Compound; Symmetry; System; Theory; Density of states within about 0.4 eV of the Fermi level [states/eV per atom]
rhombohedral AlBaZn2; R-3m, No. 166; Al_Zn⁰ defect, 32-atom simulation cell; N12; 0.618